First-principles data

At the LAK on r2SCAN geometries level, an O atom (bonded to 2 In and 2 Zn; 3.26 Å from the defect) at an O vacancy (charge 0; the missing O was bonded to 2 In and 2 Ga; nearest metals Ga at 1.7 Å, In at 1.8 Å, In at 2.4 Å, Ga at 2.5 Å and In at 3.3 Å) in amorphous InGaZnO4 of low density (5.53 g/cm³) (remark: such values missed their lab check; a learned potential made the glass) shows a ¹⁷O QCC (C_Q) of 2.70 MHz.